Simulation summary

Q: What does r²SCAN give for MnYSiO5 (No. 15)?
A: The largest local moment is 3.13 μB, the J_s is 0.00 T and the ferromagnetic stabilization energy relative to the lowest competing magnetic order is -9.3 meV per magnetic atom.

Task: estimate the r2SCAN+U result for CoZn2F6 (No. 60) (remark: the magnetic order is undecided).
Answer: largest local moment 2.64 μB, J_s 0.34 T and ferromagnetic stabilization energy relative to the lowest competing magnetic order 0.0 meV per magnetic atom

Task: estimate the r2SCAN+U result for MnScTiO5 (P212121).
Answer: largest local moment 3.29 μB, J_s 0.00 T and ferromagnetic stabilization energy relative to the lowest competing magnetic order -4 meV per magnetic atom

Task: estimate the r2SCAN+U result for Ni2WO5 (C2/m).
Answer: largest local moment 1.68 μB, J_s 0.26 T and ferromagnetic stabilization energy relative to the lowest competing magnetic order -34 meV per magnetic atom

Q: What does r²SCAN give for Ru8Al8Sr13Ba3O48 (No. 160)?
A: The largest local moment is 1.49 μB, the J_s is 0.00 T and the ferromagnetic stabilization energy relative to the lowest competing magnetic order is -77 meV per magnetic atom.

Task: estimate the GGA-PBEsol result for Pb8Pd3Ni5CoZr8 (No. 160) (remark: the magnetic order is undecided).
Answer: largest local moment 1.40 μB, J_s 0.04 T, unsigned degree of spin polarisation at E_F 49 % and ferromagnetic stabilization energy relative to the lowest competing magnetic order 0.0 meV per magnetic atom

Q: What does r2SCAN+U+rVV10 give for Cr3Si4O12 (No. 1) (remark: the magnetic order is undecided)?
A: The largest local moment is 3.03 μB, the J_s is 0.10 T and the ferromagnetic stabilization energy relative to the lowest competing magnetic order is -46 meV per magnetic atom.

Q: What does r²SCAN give for Ti4ScLuLi8Te13 (No. 156) (remark: the magnetic order is undecided)?
A: The largest local moment is 1.13 μB and the unsigned degree of spin polarisation at E_F is 96 %.

Task: estimate the r²SCAN result for NbPdAgO4 (No. 139) (remark: the magnetic order is undecided).
Answer: largest local moment 0.08 μB, J_s 0.03 T, unsigned degree of spin polarisation at E_F 37 % and ferromagnetic stabilization energy relative to the lowest competing magnetic order 3 meV per magnetic atom

Q: What does r²SCAN give for CoFe3Hf2 (No. 166)?
A: The largest local moment is 2.51 μB, the J_s is 0.96 T, the unsigned degree of spin polarisation at E_F is 21 % and the ferromagnetic stabilization energy relative to the lowest competing magnetic order is 123 meV per magnetic atom.

Task: estimate the r2SCAN+rVV10 result for CuRu2OI6 (C2/m) (remark: the magnetic order is undecided).
Answer: largest local moment 0.60 μB, J_s 0.03 T and unsigned degree of spin polarisation at E_F 48 %

Q: What does r²SCAN give for Sn6ZnTi (No. 225)?
A: The largest local moment is 1.45 μB, the J_s is 0.00 T, the unsigned degree of spin polarisation at E_F is 0.00 % and the ferromagnetic stabilization energy relative to the lowest competing magnetic order is -52 meV per magnetic atom.

Task: estimate the r²SCAN result for TiY2N2 (No. 5).
Answer: largest local moment 0.06 μB, J_s 0.01 T and unsigned degree of spin polarisation at E_F 2 %

Q: What does r2SCAN+U give for Fe2NiO4 (No. 74)?
A: The largest local moment is 3.93 μB, the J_s is 0.00 T and the ferromagnetic stabilization energy relative to the lowest competing magnetic order is -190.7 meV per magnetic atom.
In experiments on Fe2NiO4 (inverse spinel, Fd-3m), the ordered moment is 4.73 μB (for Fe, octahedral B site, neutron diffraction). In experiments on Fe2NiO4 (spinel, Fd-3m), the saturation magnetisation is 0.34 T (saturation).

Q: What does r²SCAN give for MoYb2N4 (No. 62)?
A: The largest local moment is 0.83 μB, the J_s is 0.17 T and the ferromagnetic stabilization energy relative to the lowest competing magnetic order is -3 meV per magnetic atom.

Q: What does GGA-PBEsol give for Cr3GeC (Cmcm)?
A: The largest local moment is 0.87 μB, the J_s is 0.00 T, the unsigned degree of spin polarisation at E_F is 0.00 % and the ferromagnetic stabilization energy relative to the lowest competing magnetic order is -14 meV per magnetic atom.

Task: estimate the r2SCAN+rVV10 result for CrSiTeO7 (No. 1) (remark: the magnetic order is undecided).
Answer: largest local moment 2.22 μB, J_s 0.20 T, unsigned degree of spin polarisation at E_F 100 % and ferromagnetic stabilization energy relative to the lowest competing magnetic order 0.0 meV per magnetic atom

Q: What does r2SCAN+U give for MoCr2O6 (No. 60) (remark: the magnetic order is undecided)?
A: The largest local moment is 2.29 μB, the J_s is 0.00 T and the ferromagnetic stabilization energy relative to the lowest competing magnetic order is -2 meV per magnetic atom.

Q: What does r²SCAN give for tetragonal perovskite CoBiO3?
A: The largest local moment is 2.62 μB, the J_s is 0.00 T and the ferromagnetic stabilization energy relative to the lowest competing magnetic order is -188 meV per magnetic atom.
Measurements on it find an ordered moment of 2.93 μB (tetragonal, for Co, 300 K).

Q: What does r²SCAN give for NiSrC (No. 8) (remark: the magnetic order is undecided)?
A: The largest local moment is 0.78 μB, the J_s is 0.00 T, the unsigned degree of spin polarisation at E_F is 0.00 % and the ferromagnetic stabilization energy relative to the lowest competing magnetic order is -2 meV per magnetic atom.

Q: What does r2SCAN+rVV10 give for CoC4 (No. 164) (remark: the magnetic order is undecided)?
A: The largest local moment is 1.97 μB, the J_s is 0.56 T, the unsigned degree of spin polarisation at E_F is 41 % and the ferromagnetic stabilization energy relative to the lowest competing magnetic order is 0.0 meV per magnetic atom.

Task: estimate the r²SCAN result for HfCaO (No. 8).
Answer: largest local moment 0.19 μB, J_s 0.01 T and unsigned degree of spin polarisation at E_F 4 %

Task: estimate the r2SCAN+rVV10 result for GeV2S7 (No. 2) (remark: the magnetic order is undecided).
Answer: largest local moment 0.91 μB, J_s 0.00 T and ferromagnetic stabilization energy relative to the lowest competing magnetic order -1 meV per magnetic atom

Task: estimate the HSE06 result for MnF (No. 166).
Answer: largest local moment 4.10 μB and J_s 0.00 T